DFT results

| compound | system | functional | remark | ⁶⁷Zn quadrupole coupling constant (C_Q) [MHz] |
|---|---|---|---|---|
| non-crystalline Ga-Zn oxide of metal composition Ga:Zn = 1:5 | Zn atom (bonded to 4 O; to 5 O without the defect; 2.85 Å from the defect) at an O vacancy (charge +2; the missing O was bonded to 4 Zn; nearest metals Zn at 2.0 Å, Zn at 2.2 Å, Zn at 2.6 Å, Zn at 2.9 Å and Zn at 3.3 Å) | HSE06 on r2SCAN geometries | such values missed their lab check; a learned potential made the glass | 12.1 |